Calculated properties

NbWS₂Se₂ (space group Cm, No. 8), 2D slab, 1 layer
functional: PBE+D3(BJ)
E_form: -0.75 eV atom⁻¹

rocksalt NaCl (space group Fm3̄m, No. 225), neutral lithium in an interstitial position (Liᵢ), 32-atom cell
functional: PBEsol
maximum host-atom displacement Δr_max: 0.364 Å

MnFeTe2 (space group P-3m1)
functional: AM05
electronic DOS in a window of about ±0.2 eV centered on the Fermi energy: 0.556 states/eV per atom
spin polarisation near the Fermi level: 15.16 %
maximum local spin moment: 3.399 μ_B

GeSi₃C₃Sn (space group P3m1, No. 156), neutral carbon vacancy (V(C)) (next to 3 Si and 1 Sn), 32-atom cell, from the pure elements
functional: LDA
remark: doubtful: it includes the strain energy of another functional's geometry
ΔEf: 1.43 eV

InGaC3N6 (space group R3c)
functional: HSE06@PBE
calculated bandgap: 3.18 eV

Ge7Si5 (space group Cm), In substituting for Si (site 5 of 5), 6.67% In
functional: rSCAN
calculated highest occupied to lowest unoccupied eigenvalue gap: 0.000 eV

ordered Ge₀.₇₅Sn₀.₂₅ (space group C2/m, No. 12), (110) facet, 11.9 Å film, hydrogen-capped
functional: r2SCAN
calculated bandgap: 0.73 eV

wurtzite BeO, (101̄0) facet, 4.7 Å film
functional: PET-OMat-S (machine-learned potential)
surface energy σ: 0.81 J/m^2